formula; case; functional; remark; result
amorphous InGaZnO4; "O atom (bonded to 1 In, 1 Ga and 1 Zn; 3.56 Å from the defect) at interstitial H (charge +1; as a hydroxyl; nearest metals Zn at 2.5 Å, Zn at 2.5 Å, In at 2.6 Å, In at 2.8 Å and In at 3.1 Å)"; DFT (r2SCAN); "such values missed their lab check; a learned potential made the glass; includes a lasting rearrangement of the glass"; "¹⁷O quadrupolar coupling constant C_Q 5.00 MHz; asymmetry parameter of the nuclear quadrupole interaction 0.58"
amorphous phase of In-Ga-Zn-O with 4:1:1 cation stoichiometry; "O atom (bonded to 3 In and 1 Ga; 3.37 Å from the defect) at interstitial H (charge -1; as a hydroxyl; nearest metals In at 2.4 Å, Zn at 2.6 Å, In at 2.8 Å, In at 2.8 Å and In at 3.1 Å)"; HSE06 on r2SCAN geometries; "such values missed their lab check; a learned potential made the glass; metals trap two of the electrons, and in HSE06 such forms are almost never as stable as charge +1; includes a lasting rearrangement of the glass"; ¹⁷O quadrupolar coupling constant C_Q 1.83 MHz
amorphous phase of In-Ga-Zn-O with 1:4:1 cation stoichiometry; O atom (bonded to 1 Ga and 2 Zn at 1.80 to 1.99 Å), non-defective cell, melt-quench realization 2; LAK on r2SCAN geometries; "such values missed their lab check; a learned potential made the glass"; ¹⁷O quadrupolar coupling constant C_Q 3.37 MHz
amorphous phase of In-Ga-Zn-O with 1:3:2 cation stoichiometry; "O atom (bonded to 2 Ga and 1 Zn; 3.64 Å from the defect) at interstitial H (charge +1; as a hydroxyl; nearest metals Ga at 2.4 Å, Zn at 2.5 Å, Zn at 2.8 Å, Zn at 2.9 Å and Zn at 2.9 Å)"; DFT (r2SCAN); "such values missed their lab check; a learned potential made the glass"; "¹⁷O quadrupolar coupling constant C_Q 4.90 MHz; asymmetry parameter of the nuclear quadrupole interaction 0.45"
amorphous phase of In-Ga-Zn-O with 4:2:3 cation stoichiometry; "O atom (bonded to 2 In and 2 Zn; 3.61 Å from the defect) at interstitial H (charge +1; as a hydroxyl; nearest metals Zn at 2.5 Å, Zn at 2.7 Å, Zn at 2.8 Å, In at 2.9 Å and Ga at 3.6 Å)"; DFT (r2SCAN); "such values missed their lab check; a learned potential made the glass"; "¹⁷O quadrupolar coupling constant C_Q -2.81 MHz; asymmetry parameter of the nuclear quadrupole interaction 0.87"
gallium zinc oxide (amorphous, 1 Ga per 5 Zn); "O atom (bonded to 2 Ga and 2 Zn; 3.09 Å from the defect) at an O vacancy (charge 0; the missing O was bonded to 1 Ga and 3 Zn; nearest metals Zn at 1.3 Å, Zn at 1.6 Å, Zn at 1.8 Å, Ga at 2.3 Å and Zn at 3.3 Å)"; LAK on r2SCAN geometries; "such values missed their lab check; a learned potential made the glass"; ¹⁷O quadrupolar coupling constant C_Q 3.11 MHz
amorphous phase of In-Ga-Zn-O with 2:2:1 cation stoichiometry; O atom (bonded to 2 In, 1 Ga and 1 Zn at 1.92 to 2.19 Å), non-defective cell, melt-quench realization 5; LAK on r2SCAN geometries; "such values missed their lab check; a learned potential made the glass; the sign means little, as η is near 1"; ¹⁷O quadrupolar coupling constant C_Q -1.87 MHz
amorphous phase of In-Ga-Zn-O with 3:1:1 cation stoichiometry; "O atom (bonded to 2 In and 1 Zn; 3.09 Å from the defect) at interstitial H (charge -1; as H on metal; nearest metals In at 1.9 Å, In at 1.9 Å, Ga at 2.7 Å, Zn at 3.0 Å and Zn at 3.0 Å)"; LAK on r2SCAN geometries; "such values missed their lab check; a learned potential made the glass; usually not the lowest form at this charge; includes a lasting rearrangement of the glass"; ¹⁷O quadrupolar coupling constant C_Q 2.08 MHz
gallium zinc oxide (amorphous, 5 Ga per 1 Zn); "O atom (bonded to 2 Ga and 1 Zn; 3.76 Å from the defect) at an O vacancy holding one H (charge -1; as H on metal; the missing O was bonded to 3 Ga; nearest metals Ga at 1.5 Å, Ga at 1.7 Å, Ga at 1.9 Å, Ga at 3.3 Å and Ga at 3.5 Å)"; HSE06 on r2SCAN geometries; "such values missed their lab check; a learned potential made the glass; metals trap two of the electrons, and in HSE06 such forms are almost never as stable as charge +1"; ¹⁷O quadrupolar coupling constant C_Q 5.27 MHz
amorphous phase of In-Ga-Zn-O with 10:1:1 cation stoichiometry; "O atom (neighbours Zn at 1.94 Å (which has 4 O), In at 2.15 Å (4 O), In at 2.21 Å (5 O), In at 2.30 Å (5 O); 2.46 Å from the defect) at an O vacancy holding two H (charge 0; as two H on metals; the missing O was bonded to 3 In; nearest metals In at 1.7 Å, In at 2.3 Å, In at 2.3 Å, In at 3.1 Å and In at 3.6 Å)"; HSE06 on r2SCAN geometries; "such values missed their lab check; a learned potential made the glass"; "¹⁷O quadrupolar coupling constant C_Q 2.11 MHz; asymmetry parameter of the nuclear quadrupole interaction 0.73"
amorphous phase of In-Ga-Zn-O with 2:1:2 cation stoichiometry; "O atom (neighbours Ga at 1.87 Å (which has 4 O), Ga at 1.88 Å (4 O), Zn at 2.16 Å (5 O); 1.51 Å from the defect) at an O vacancy (charge +2; the missing O was bonded to 2 In, 1 Ga and 1 Zn; nearest metals Zn at 1.9 Å, Ga at 2.0 Å, In at 2.4 Å, In at 2.6 Å and Ga at 3.3 Å)"; DFT (r2SCAN); "such values missed their lab check; a learned potential made the glass"; "¹⁷O quadrupolar coupling constant C_Q 5.49 MHz; asymmetry parameter of the nuclear quadrupole interaction 0.61"
amorphous phase of In-Ga-Zn-O with 1:1:4 cation stoichiometry; O atom (bonded to 2 In and 2 Zn at 2.01 to 2.17 Å), non-defective cell, melt-quench realization 3; r2SCAN with semicore states; "such values missed their lab check; a learned potential made the glass"; ¹⁷O quadrupolar coupling constant C_Q -3.48 MHz
amorphous phase of In-Ga-Zn-O with 2:3:1 cation stoichiometry; O atom (bonded to 1 In, 2 Ga and 1 Zn at 1.83 to 2.37 Å), non-defective cell, melt-quench realization 1; r2SCAN with semicore states; "such values missed their lab check; a learned potential made the glass"; ¹⁷O quadrupolar coupling constant C_Q 4.17 MHz
indium zinc oxide (amorphous, 1 In per 2 Zn); "O atom (bonded to 2 In and 2 Zn; 2.39 Å from the defect) at interstitial H (charge -1; as H on metal; nearest metals Zn at 1.6 Å, In at 2.0 Å, Zn at 2.3 Å, Zn at 2.8 Å and In at 3.3 Å)"; DFT (r2SCAN); "such values missed their lab check; a learned potential made the glass; usually not the lowest form at this charge"; "¹⁷O quadrupolar coupling constant C_Q 2.71 MHz; asymmetry parameter of the nuclear quadrupole interaction 0.70"
amorphous phase of In-Ga-Zn-O with 3:2:1 cation stoichiometry; "O atom (bonded to 1 In, 1 Ga and 1 Zn; 2.73 Å from the defect) at an O vacancy holding two H (charge 0; as two H on metals; the missing O was bonded to 2 In and 1 Zn; nearest metals In at 2.0 Å, Zn at 2.3 Å, In at 2.4 Å, Ga at 2.8 Å and Ga at 3.4 Å)"; DFT (r2SCAN); "such values missed their lab check; a learned potential made the glass"; "¹⁷O quadrupolar coupling constant C_Q -3.72 MHz; asymmetry parameter of the nuclear quadrupole interaction 0.70"
gallium zinc oxide (amorphous, 1 Ga per 1 Zn); "O atom (bonded to 1 Ga and 3 Zn; 2.74 Å from the defect) at an O vacancy (charge +2; the missing O was bonded to 2 Ga and 2 Zn; nearest metals Ga at 1.8 Å, Ga at 2.4 Å, Zn at 2.5 Å, Zn at 2.8 Å and Zn at 2.8 Å)"; HSE06 on r2SCAN geometries; "such values missed their lab check; a learned potential made the glass; includes a lasting rearrangement of the glass"; ¹⁷O quadrupolar coupling constant C_Q 2.56 MHz
amorphous phase of In-Ga-Zn-O with 5:1:3 cation stoichiometry; "O atom (bonded to 3 In; 3.06 Å from the defect) at interstitial H (charge -1; as H on metal; nearest metals Zn at 1.7 Å, In at 1.9 Å, In at 2.9 Å, Zn at 3.1 Å and In at 3.5 Å)"; HSE06 on r2SCAN geometries; "such values missed their lab check; a learned potential made the glass; usually not the lowest form at this charge; includes a lasting rearrangement of the glass"; ¹⁷O quadrupolar coupling constant C_Q 6.44 MHz
amorphous phase of In-Ga-Zn-O with 2:1:1 cation stoichiometry; "O atom (bonded to 4 In; 3.69 Å from the defect) at interstitial H (charge -1; as a hydroxyl; nearest metals In at 2.8 Å, In at 2.8 Å, In at 2.9 Å, In at 3.0 Å and In at 3.1 Å)"; DFT (r2SCAN); "such values missed their lab check; a learned potential made the glass; it may ionize in a larger cell; metals trap two of the electrons, and in HSE06 such forms are almost never as stable as charge +1; includes a lasting rearrangement of the glass"; "¹⁷O quadrupolar coupling constant C_Q -1.69 MHz; asymmetry parameter of the nuclear quadrupole interaction 0.75"
amorphous Ga-Zn oxide (Ga:Zn = 1:2); "O atom (bonded to 2 Ga and 1 Zn; 1.95 Å from the defect) at interstitial H (charge -1; as a hydroxyl; nearest metals Zn at 2.5 Å, Zn at 2.7 Å, Zn at 2.8 Å, Ga at 2.9 Å and Ga at 3.0 Å)"; LAK on r2SCAN geometries; "such values missed their lab check; a learned potential made the glass; it may ionize in a larger cell; metals trap two of the electrons, and in HSE06 such forms are almost never as stable as charge +1"; ¹⁷O quadrupolar coupling constant C_Q 3.36 MHz
amorphous phase of In-Ga-Zn-O with 3:1:2 cation stoichiometry; O atom (bonded to 2 In and 1 Ga at 1.81 to 2.14 Å), non-defective cell, melt-quench realization 6; DFT (r2SCAN); "such values missed their lab check; a learned potential made the glass"; "¹⁷O quadrupolar coupling constant C_Q 5.22 MHz; asymmetry parameter of the nuclear quadrupole interaction 0.67"
amorphous phase of In-Ga-Zn-O with 1:3:6 cation stoichiometry; "O atom (bonded to 2 In and 1 Ga; 3.61 Å from the defect) at interstitial H (charge -1; as a hydroxyl; nearest metals Zn at 2.5 Å, Zn at 2.6 Å, In at 2.7 Å, Ga at 3.0 Å and Zn at 3.0 Å)"; DFT (r2SCAN); "such values missed their lab check; a learned potential made the glass; it may ionize in a larger cell; metals trap two of the electrons, and in HSE06 such forms are almost never as stable as charge +1; includes a lasting rearrangement of the glass"; "¹⁷O quadrupolar coupling constant C_Q 5.55 MHz; asymmetry parameter of the nuclear quadrupole interaction 0.48"
indium gallium oxide (amorphous, 1 In per 5 Ga); O atom (bonded to 3 Ga at 1.83 to 1.97 Å), non-defective cell, melt-quench realization 1; LAK on r2SCAN geometries; "such values missed their lab check; a learned potential made the glass"; ¹⁷O quadrupolar coupling constant C_Q 5.22 MHz
amorphous form of Ga2O3; O atom (bonded to 3 Ga at 1.85 to 1.99 Å) (the higher in coupling of 2 such), non-defective cell, melt-quench realization 3; LAK on r2SCAN geometries; "such values missed their lab check; a learned potential made the glass"; ¹⁷O quadrupolar coupling constant C_Q 4.45 MHz
amorphous In-Ga-Zn oxide (In:Ga:Zn = 1:2:1); "O atom (bonded to 2 In and 1 Ga; 3.89 Å from the defect) at interstitial H (charge -1; as a hydroxyl; nearest metals Zn at 2.3 Å, Zn at 2.4 Å, Ga at 2.5 Å, In at 2.7 Å and In at 3.0 Å)"; DFT (r2SCAN); "such values missed their lab check; a learned potential made the glass; metals trap two of the electrons, and in HSE06 such forms are almost never as stable as charge +1"; "¹⁷O quadrupolar coupling constant C_Q 3.93 MHz; asymmetry parameter of the nuclear quadrupole interaction 0.41"
amorphous form of In2O3; "O atom (bonded to 3 In; 3.45 Å from the defect) at an O vacancy (charge +2; the missing O was bonded to 4 In; nearest metals In at 2.5 Å, In at 2.6 Å, In at 2.6 Å, In at 2.8 Å and In at 3.3 Å)"; LAK on r2SCAN geometries; "such values missed their lab check; a learned potential made the glass"; ¹⁷O quadrupolar coupling constant C_Q 3.04 MHz
indium zinc oxide (amorphous, 1 In per 1 Zn); O atom (bonded to 3 In and 1 Zn at 1.98 to 2.33 Å), non-defective cell, melt-quench realization 3; LAK on r2SCAN geometries; "such values missed their lab check; a learned potential made the glass"; ¹⁷O quadrupolar coupling constant C_Q 2.90 MHz